| Crystal | Space group | System | Theory | Calculated energy gap [eV] |
|---|---|---|---|---|
| ScCoBC | Pm | Pm order with 100% unlike pairs | HSE06 | 0.00 |